Q: What does r²SCAN give for Be2ScSbO6 (#148) (temperature: 300)?
A: The κ_L along the highest-κ direction at room temperature (r2SCAN, BTE) is 21.85 W/m·K, the lattice contribution to the thermal conductivity at room temperature (directional average, single isotope per element, r2SCAN + BTE) is 20.53 W/m·K, the fractional four-phonon contribution to the inverse lifetime of heat-carrying phonons at room temperature from Boltzmann transport theory at the r2SCAN level is 2.5 %, the mean free path above which phonons carry half of the heat at room temperature (Boltzmann transport, r²SCAN) is 90.5 nm, the a-axis lattice thermal conductivity at room temperature (r2SCAN, phonon BTE) is 21.85 W/m·K and the component of the lattice thermal conductivity tensor along b at room temperature (DFT-r2SCAN, BTE) is 21.85 W/m·K.

Q: What does r²SCAN give for MgAlSiP3 (#8) (temperature: 300)?
A: The κ_L along the highest-κ direction at room temperature (r2SCAN, BTE) is 42.78 W/m·K, the lattice contribution to the thermal conductivity at room temperature (directional average, single isotope per element, r2SCAN + BTE) is 36.52 W/m·K, the fractional four-phonon contribution to the inverse lifetime of heat-carrying phonons at room temperature from Boltzmann transport theory at the r2SCAN level is 6.9 %, the mean free path above which phonons carry half of the heat at room temperature (Boltzmann transport, r²SCAN) is 154.8 nm, the a-axis lattice thermal conductivity at room temperature (r2SCAN, phonon BTE) is 33.49 W/m·K and the component of the lattice thermal conductivity tensor along b at room temperature (DFT-r2SCAN, BTE) is 42.78 W/m·K.

Task: estimate the r²SCAN result for AgGa2Si2As5 (Cc).
Answer: κ_L along the highest-κ direction at room temperature (r2SCAN, BTE) 9.33 W/m·K and κ_L/κ_L,bulk for a grain size of 50 nm (r2SCAN, 300 K) 31 %

Task: estimate the r2SCAN+rVV10 result for CdGa2SnAs4 (#121).
Answer: κ_L along the highest-κ direction at room temperature (r2SCAN, BTE) 12.26 W/m·K and κ_L enhancement of the isotopically pure crystal over natural abundance at room temperature in r2SCAN with van der Waals interactions 1.8 %

Q: What does r2SCAN+rVV10 give for Ta2SiTe4 (#14) (temperature: 300)?
A: The κ_L along the highest-κ direction at room temperature (r2SCAN, BTE) is 18.37 W/m·K, the lattice contribution to the thermal conductivity at room temperature (directional average, single isotope per element, r2SCAN + BTE) is 12.51 W/m·K, the fractional four-phonon contribution to the inverse lifetime of heat-carrying phonons at room temperature from Boltzmann transport theory at the r2SCAN level is 2.6 %, the mean free path above which phonons carry half of the heat at room temperature (Boltzmann transport, r²SCAN) is 80.1 nm, the a-axis lattice thermal conductivity at room temperature (r2SCAN, phonon BTE) is 2.63 W/m·K and the component of the lattice thermal conductivity tensor along b at room temperature (DFT-r2SCAN, BTE) is 16.85 W/m·K.

Q: What does r²SCAN give for double perovskite Sr2AlTaO6 (#225) (temperature: 300)?
A: The κ_L along the highest-κ direction at room temperature (r2SCAN, BTE) is 9.27 W/m·K, the lattice contribution to the thermal conductivity at room temperature (directional average, single isotope per element, r2SCAN + BTE) is 9.29 W/m·K, the fractional four-phonon contribution to the inverse lifetime of heat-carrying phonons at room temperature from Boltzmann transport theory at the r2SCAN level is 16.6 %, the mean free path above which phonons carry half of the heat at room temperature (Boltzmann transport, r²SCAN) is 7.2 nm, the a-axis lattice thermal conductivity at room temperature (r2SCAN, phonon BTE) is 9.27 W/m·K and the component of the lattice thermal conductivity tensor along b at room temperature (DFT-r2SCAN, BTE) is 9.27 W/m·K.

Task: estimate the r²SCAN result for BeAl2SiP4 (#82) (temperature: 300).
Answer: κ_L along the highest-κ direction at room temperature (r2SCAN, BTE) 86.73 W/m·K, lattice contribution to the thermal conductivity at room temperature (directional average, single isotope per element, r2SCAN + BTE) 83.73 W/m·K, fractional four-phonon contribution to the inverse lifetime of heat-carrying phonons at room temperature from Boltzmann transport theory at the r2SCAN level 5.6 %, mean free path above which phonons carry half of the heat at room temperature (Boltzmann transport, r²SCAN) 370.3 nm, a-axis lattice thermal conductivity at room temperature (r2SCAN, phonon BTE) 86.73 W/m·K and component of the lattice thermal conductivity tensor along b at room temperature (DFT-r2SCAN, BTE) 86.73 W/m·K

Task: estimate the r²SCAN result for InGeTaO6 (#102) (temperature: 300).
Answer: κ_L along the highest-κ direction at room temperature (r2SCAN, BTE) 13.35 W/m·K, lattice contribution to the thermal conductivity at room temperature (directional average, single isotope per element, r2SCAN + BTE) 13.21 W/m·K, fractional four-phonon contribution to the inverse lifetime of heat-carrying phonons at room temperature from Boltzmann transport theory at the r2SCAN level 3.3 %, mean free path above which phonons carry half of the heat at room temperature (Boltzmann transport, r²SCAN) 63.1 nm, a-axis lattice thermal conductivity at room temperature (r2SCAN, phonon BTE) 13.35 W/m·K and component of the lattice thermal conductivity tensor along b at room temperature (DFT-r2SCAN, BTE) 13.35 W/m·K

Task: estimate the r2SCAN+rVV10 result for wurtzite AlP (#186) (temperature: 300, grain: 20).
Answer: κ_L along the highest-κ direction at room temperature (r2SCAN, BTE) 96.83 W/m·K, lattice contribution to the thermal conductivity at room temperature (directional average, single isotope per element, r2SCAN + BTE) 94.54 W/m·K, fractional four-phonon contribution to the inverse lifetime of heat-carrying phonons at room temperature from Boltzmann transport theory at the r2SCAN level 9.0 %, mean free path above which phonons carry half of the heat at room temperature (Boltzmann transport, r²SCAN) 223.0 nm, a-axis lattice thermal conductivity at room temperature (r2SCAN, phonon BTE) 96.83 W/m·K and component of the lattice thermal conductivity tensor along b at room temperature (DFT-r2SCAN, BTE) 96.83 W/m·K
As measured, AlP (F-43m) has a thermal conductivity of 0.9 W/(cm K) (300 K).

Task: estimate the r²SCAN result for antifluorite Mg2Ge (Fm-3m).
Answer: κ_L along the highest-κ direction at room temperature (r2SCAN, BTE) 10.11 W/m·K

Q: What does r²SCAN give for ilmenite-type ZnGeO3 (temperature: 300, grain: 20)?
A: The κ_L along the highest-κ direction at room temperature (r2SCAN, BTE) is 11.17 W/m·K, the lattice contribution to the thermal conductivity at room temperature (directional average, single isotope per element, r2SCAN + BTE) is 10.06 W/m·K, the fractional four-phonon contribution to the inverse lifetime of heat-carrying phonons at room temperature from Boltzmann transport theory at the r2SCAN level is 10.7 %, the mean free path above which phonons carry half of the heat at room temperature (Boltzmann transport, r²SCAN) is 47.3 nm, the a-axis lattice thermal conductivity at room temperature (r2SCAN, phonon BTE) is 11.17 W/m·K and the component of the lattice thermal conductivity tensor along b at room temperature (DFT-r2SCAN, BTE) is 11.17 W/m·K.

Q: What does r2SCAN+rVV10 give for KPbLaSn2Te5 (#160) (temperature: 300)?
A: The κ_L along the highest-κ direction at room temperature (r2SCAN, BTE) is 1.22 W/m·K, the lattice contribution to the thermal conductivity at room temperature (directional average, single isotope per element, r2SCAN + BTE) is 1.04 W/m·K, the fractional four-phonon contribution to the inverse lifetime of heat-carrying phonons at room temperature from Boltzmann transport theory at the r2SCAN level is 12.1 %, the mean free path above which phonons carry half of the heat at room temperature (Boltzmann transport, r²SCAN) is 12.5 nm, the a-axis lattice thermal conductivity at room temperature (r2SCAN, phonon BTE) is 1.22 W/m·K and the component of the lattice thermal conductivity tensor along b at room temperature (DFT-r2SCAN, BTE) is 1.22 W/m·K.

Task: estimate the r²SCAN result for HfSnO4 (Pmmm).
Answer: κ_L along the highest-κ direction at room temperature (r2SCAN, BTE) 36.54 W/m·K

Q: What does r2SCAN+rVV10 give for ordered Sn0.5Ge0.5Te0.5Se0.5 (#31) (temperature: 300)?
A: The κ_L along the highest-κ direction at room temperature (r2SCAN, BTE) is 4.42 W/m·K, the lattice contribution to the thermal conductivity at room temperature (directional average, single isotope per element, r2SCAN + BTE) is 2.49 W/m·K, the fractional four-phonon contribution to the inverse lifetime of heat-carrying phonons at room temperature from Boltzmann transport theory at the r2SCAN level is 16.0 %, the mean free path above which phonons carry half of the heat at room temperature (Boltzmann transport, r²SCAN) is 17.9 nm, the a-axis lattice thermal conductivity at room temperature (r2SCAN, phonon BTE) is 4.42 W/m·K and the component of the lattice thermal conductivity tensor along b at room temperature (DFT-r2SCAN, BTE) is 0.77 W/m·K.

Q: What does r²SCAN give for BeSiO3 (#72) (temperature: 300)?
A: The κ_L along the highest-κ direction at room temperature (r2SCAN, BTE) is 38.20 W/m·K, the lattice contribution to the thermal conductivity at room temperature (directional average, single isotope per element, r2SCAN + BTE) is 31.53 W/m·K, the fractional four-phonon contribution to the inverse lifetime of heat-carrying phonons at room temperature from Boltzmann transport theory at the r2SCAN level is 9.0 %, the mean free path above which phonons carry half of the heat at room temperature (Boltzmann transport, r²SCAN) is 96.5 nm, the a-axis lattice thermal conductivity at room temperature (r2SCAN, phonon BTE) is 38.20 W/m·K and the component of the lattice thermal conductivity tensor along b at room temperature (DFT-r2SCAN, BTE) is 25.88 W/m·K.

Task: estimate the r²SCAN result for ordered BeSiAs1.5P0.5 (#5).
Answer: κ_L along the highest-κ direction at room temperature (r2SCAN, BTE) 93.11 W/m·K

Task: estimate the r²SCAN result for ZnB2Se4 (#82) (temperature: 300, grain: 20).
Answer: κ_L along the highest-κ direction at room temperature (r2SCAN, BTE) 14.42 W/m·K, lattice contribution to the thermal conductivity at room temperature (directional average, single isotope per element, r2SCAN + BTE) 13.45 W/m·K, fractional four-phonon contribution to the inverse lifetime of heat-carrying phonons at room temperature from Boltzmann transport theory at the r2SCAN level 3.4 %, mean free path above which phonons carry half of the heat at room temperature (Boltzmann transport, r²SCAN) 113.7 nm, a-axis lattice thermal conductivity at room temperature (r2SCAN, phonon BTE) 11.81 W/m·K and component of the lattice thermal conductivity tensor along b at room temperature (DFT-r2SCAN, BTE) 11.81 W/m·K

Task: estimate the r2SCAN+rVV10 result for Cs4ZnBeSn2Te8 (#9).
Answer: κ_L along the highest-κ direction at room temperature (r2SCAN, BTE) 0.35 W/m·K

Q: What does r2SCAN+rVV10 give for PtSnTe (Pca21) (temperature: 300)?
A: The κ_L along the highest-κ direction at room temperature (r2SCAN, BTE) is 11.07 W/m·K, the lattice contribution to the thermal conductivity at room temperature (directional average, single isotope per element, r2SCAN + BTE) is 10.42 W/m·K, the fractional four-phonon contribution to the inverse lifetime of heat-carrying phonons at room temperature from Boltzmann transport theory at the r2SCAN level is 3.5 %, the mean free path above which phonons carry half of the heat at room temperature (Boltzmann transport, r²SCAN) is 97.9 nm, the a-axis lattice thermal conductivity at room temperature (r2SCAN, phonon BTE) is 10.21 W/m·K and the component of the lattice thermal conductivity tensor along b at room temperature (DFT-r2SCAN, BTE) is 9.28 W/m·K.

Q: What does r2SCAN+rVV10 give for Be3SiSb2Te2 (P-4m2) (temperature: 300)?
A: The κ_L along the highest-κ direction at room temperature (r2SCAN, BTE) is 64.84 W/m·K, the lattice contribution to the thermal conductivity at room temperature (directional average, single isotope per element, r2SCAN + BTE) is 78.46 W/m·K, the fractional four-phonon contribution to the inverse lifetime of heat-carrying phonons at room temperature from Boltzmann transport theory at the r2SCAN level is 11.4 %, the mean free path above which phonons carry half of the heat at room temperature (Boltzmann transport, r²SCAN) is 168.6 nm, the a-axis lattice thermal conductivity at room temperature (r2SCAN, phonon BTE) is 64.84 W/m·K and the component of the lattice thermal conductivity tensor along b at room temperature (DFT-r2SCAN, BTE) is 64.84 W/m·K.

Q: What does r2SCAN+rVV10 give for SnMo2O8 (#5) (temperature: 300)?
A: The κ_L along the highest-κ direction at room temperature (r2SCAN, BTE) is 7.73 W/m·K, the lattice contribution to the thermal conductivity at room temperature (directional average, single isotope per element, r2SCAN + BTE) is 5.41 W/m·K, the fractional four-phonon contribution to the inverse lifetime of heat-carrying phonons at room temperature from Boltzmann transport theory at the r2SCAN level is 14.0 %, the mean free path above which phonons carry half of the heat at room temperature (Boltzmann transport, r²SCAN) is 8.6 nm, the a-axis lattice thermal conductivity at room temperature (r2SCAN, phonon BTE) is 7.73 W/m·K and the component of the lattice thermal conductivity tensor along b at room temperature (DFT-r2SCAN, BTE) is 7.25 W/m·K.

Task: estimate the r²SCAN result for ScAlTeO6 (P312) (temperature: 300).
Answer: κ_L along the highest-κ direction at room temperature (r2SCAN, BTE) 15.97 W/m·K, lattice contribution to the thermal conductivity at room temperature (directional average, single isotope per element, r2SCAN + BTE) 14.75 W/m·K, fractional four-phonon contribution to the inverse lifetime of heat-carrying phonons at room temperature from Boltzmann transport theory at the r2SCAN level 2.3 %, mean free path above which phonons carry half of the heat at room temperature (Boltzmann transport, r²SCAN) 51.0 nm, a-axis lattice thermal conductivity at room temperature (r2SCAN, phonon BTE) 15.97 W/m·K and component of the lattice thermal conductivity tensor along b at room temperature (DFT-r2SCAN, BTE) 15.97 W/m·K

Task: estimate the r2SCAN+rVV10 result for Li6BaBi2Te (R3m) (temperature: 300).
Answer: κ_L along the highest-κ direction at room temperature (r2SCAN, BTE) 1.48 W/m·K, lattice contribution to the thermal conductivity at room temperature (directional average, single isotope per element, r2SCAN + BTE) 1.36 W/m·K, fractional four-phonon contribution to the inverse lifetime of heat-carrying phonons at room temperature from Boltzmann transport theory at the r2SCAN level 28.7 %, mean free path above which phonons carry half of the heat at room temperature (Boltzmann transport, r²SCAN) 17.2 nm, a-axis lattice thermal conductivity at room temperature (r2SCAN, phonon BTE) 1.48 W/m·K and component of the lattice thermal conductivity tensor along b at room temperature (DFT-r2SCAN, BTE) 1.48 W/m·K

Task: estimate the r²SCAN result for BeV4Se7S (#160) (temperature: 300) (remark: without scattering by spins).
Answer: κ_L along the highest-κ direction at room temperature (r2SCAN, BTE) 10.05 W/m·K, lattice contribution to the thermal conductivity at room temperature (directional average, single isotope per element, r2SCAN + BTE) 10.07 W/m·K, a-axis lattice thermal conductivity at room temperature (r2SCAN, phonon BTE) 9.82 W/m·K, component of the lattice thermal conductivity tensor along b at room temperature (DFT-r2SCAN, BTE) 9.82 W/m·K and lattice thermal conductivity κ_L in the c direction at room temperature from the phonon BTE with the r2SCAN functional 10.05 W/m·K

Q: What does r2SCAN+rVV10 give for Te8S (#5) (temperature: 300)?
A: The κ_L along the highest-κ direction at room temperature (r2SCAN, BTE) is 1.65 W/m·K, the lattice contribution to the thermal conductivity at room temperature (directional average, single isotope per element, r2SCAN + BTE) is 1.11 W/m·K, the fractional four-phonon contribution to the inverse lifetime of heat-carrying phonons at room temperature from Boltzmann transport theory at the r2SCAN level is 6.9 %, the mean free path above which phonons carry half of the heat at room temperature (Boltzmann transport, r²SCAN) is 24.3 nm, the a-axis lattice thermal conductivity at room temperature (r2SCAN, phonon BTE) is 1.35 W/m·K and the component of the lattice thermal conductivity tensor along b at room temperature (DFT-r2SCAN, BTE) is 0.80 W/m·K.

Q: What does r²SCAN give for YbMgB24C4 (#44) (temperature: 300)?
A: The κ_L along the highest-κ direction at room temperature (r2SCAN, BTE) is 37.65 W/m·K, the lattice contribution to the thermal conductivity at room temperature (directional average, single isotope per element, r2SCAN + BTE) is 35.03 W/m·K, the fractional four-phonon contribution to the inverse lifetime of heat-carrying phonons at room temperature from Boltzmann transport theory at the r2SCAN level is 2.5 %, the mean free path above which phonons carry half of the heat at room temperature (Boltzmann transport, r²SCAN) is 77.9 nm, the a-axis lattice thermal conductivity at room temperature (r2SCAN, phonon BTE) is 35.18 W/m·K and the component of the lattice thermal conductivity tensor along b at room temperature (DFT-r2SCAN, BTE) is 17.69 W/m·K.

Task: estimate the r2SCAN+rVV10 result for Fe3RuS8 (#148) (temperature: 300).
Answer: κ_L along the highest-κ direction at room temperature (r2SCAN, BTE) 32.97 W/m·K, lattice contribution to the thermal conductivity at room temperature (directional average, single isotope per element, r2SCAN + BTE) 35.91 W/m·K, fractional four-phonon contribution to the inverse lifetime of heat-carrying phonons at room temperature from Boltzmann transport theory at the r2SCAN level 4.0 %, mean free path above which phonons carry half of the heat at room temperature (Boltzmann transport, r²SCAN) 60.5 nm, a-axis lattice thermal conductivity at room temperature (r2SCAN, phonon BTE) 32.84 W/m·K and component of the lattice thermal conductivity tensor along b at room temperature (DFT-r2SCAN, BTE) 32.84 W/m·K

Task: estimate the r2SCAN+rVV10 result for Cs2Zn3SnTe6 (#15) (temperature: 300).
Answer: κ_L along the highest-κ direction at room temperature (r2SCAN, BTE) 0.59 W/m·K, lattice contribution to the thermal conductivity at room temperature (directional average, single isotope per element, r2SCAN + BTE) 0.49 W/m·K, fractional four-phonon contribution to the inverse lifetime of heat-carrying phonons at room temperature from Boltzmann transport theory at the r2SCAN level 20.6 %, mean free path above which phonons carry half of the heat at room temperature (Boltzmann transport, r²SCAN) 10.9 nm, a-axis lattice thermal conductivity at room temperature (r2SCAN, phonon BTE) 0.59 W/m·K and component of the lattice thermal conductivity tensor along b at room temperature (DFT-r2SCAN, BTE) 0.57 W/m·K

Task: estimate the r²SCAN result for Ag2ZnGeTe4 (#82) (temperature: 300).
Answer: κ_L along the highest-κ direction at room temperature (r2SCAN, BTE) 1.47 W/m·K, lattice contribution to the thermal conductivity at room temperature (directional average, single isotope per element, r2SCAN + BTE) 1.48 W/m·K, fractional four-phonon contribution to the inverse lifetime of heat-carrying phonons at room temperature from Boltzmann transport theory at the r2SCAN level 23.9 %, mean free path above which phonons carry half of the heat at room temperature (Boltzmann transport, r²SCAN) 75.5 nm, a-axis lattice thermal conductivity at room temperature (r2SCAN, phonon BTE) 1.47 W/m·K and component of the lattice thermal conductivity tensor along b at room temperature (DFT-r2SCAN, BTE) 1.47 W/m·K

Q: What does r²SCAN give for LaAlTeO6 (#188) (temperature: 300)?
A: The κ_L along the highest-κ direction at room temperature (r2SCAN, BTE) is 11.71 W/m·K, the lattice contribution to the thermal conductivity at room temperature (directional average, single isotope per element, r2SCAN + BTE) is 11.67 W/m·K, the fractional four-phonon contribution to the inverse lifetime of heat-carrying phonons at room temperature from Boltzmann transport theory at the r2SCAN level is 2.9 %, the mean free path above which phonons carry half of the heat at room temperature (Boltzmann transport, r²SCAN) is 50.0 nm, the a-axis lattice thermal conductivity at room temperature (r2SCAN, phonon BTE) is 11.71 W/m·K and the component of the lattice thermal conductivity tensor along b at room temperature (DFT-r2SCAN, BTE) is 11.71 W/m·K.

Q: What does r²SCAN give for GeSiO4 (Cmmm) (temperature: 300, grain: 20)?
A: The κ_L along the highest-κ direction at room temperature (r2SCAN, BTE) is 67.64 W/m·K, the lattice contribution to the thermal conductivity at room temperature (directional average, single isotope per element, r2SCAN + BTE) is 54.84 W/m·K, the fractional four-phonon contribution to the inverse lifetime of heat-carrying phonons at room temperature from Boltzmann transport theory at the r2SCAN level is 2.4 %, the mean free path above which phonons carry half of the heat at room temperature (Boltzmann transport, r²SCAN) is 63.7 nm, the a-axis lattice thermal conductivity at room temperature (r2SCAN, phonon BTE) is 40.58 W/m·K and the component of the lattice thermal conductivity tensor along b at room temperature (DFT-r2SCAN, BTE) is 49.02 W/m·K.

Q: What does r²SCAN give for trigonal YOF?
A: The κ_L along the highest-κ direction at room temperature (r2SCAN, BTE) is 8.44 W/m·K.